At the PET-OMat-S (machine-learned potential) level, Ti5Ir6Zn (space group #71) shows a V/N of 14.9 Å³/atom.

According to PBEsol, the Cd_Sc defect (site 2 of 4) in Sr3Sc4O9 (space group #146) (1/8 substitution) has a net μ_spin per cell of 1 μ_B and a maximum site-projected spin moment of 0.165 μ_B.

At the r²SCAN level, a (010) slab of SrCa3Zn (space group #8) (film 4.1 angstroms in thickness) shows a mean nearest-neighbour distance of 3.163 Å, a distance between the top and bottom atomic planes of the slab of 3.770 Å and a separation of the closest pair of atoms of 3.012 Å.

At the r²SCAN+SOC level, the (100) surface of NbW2Mo4 (space group I4mm) (7.9 Å film) shows a work function Φ of 3.97 eV.

At the HSE06 level, a (010) slab of SrAu2SnS4 (space group #23) (film 15.2 angstroms in thickness) shows a calculated band gap of 2.14 eV.

According to HSE12, the Nb_V defect (site 1 of 3) in V5Al (space group #12) (1/20 substitution) has a mean density of states in a window of roughly ±0.4 eV centred on EF of 0.499 states/eV per atom.

According to r²SCAN, FeCoNi8 (space group P4/m) has a formation energy from the elements of -0.03 eV/atom.

At the HSE06 level, the Sn_Sb defect (next to 2 Ga and 2 In) in InGa4P2Sb3 (space group #8) (1/9 substitution) shows an energy of substitution of 0.76 eV.

According to r²SCAN, PdAl (space group #62) has a mean density of states in a window of roughly ±0.4 eV centred on EF of 0.385 states/eV per atom.

At the PBEsol level, a (11-20) slab of Ga5P2Sb3 (space group #160) (film 4.1 angstroms in thickness) shows a surface formation energy of 0.45 J m-2.

According to PBEsol, RhNi3 (space group Pm-3m) has a θD from the mean sound velocity of 475.9 K.

At the r²SCAN level, the Cd_Cu defect in La2AuCu2 (space group #127) (1/12 substitution) shows a mean density of states in a window of roughly ±0.4 eV centred on EF of 0.777 states/eV per atom.